First-principles data

[r²SCAN] K2Cu4S3(31-3) [C2/m, #12] (remark: perhaps lowered by a distortion): γ_surf = 0.36 J/m^2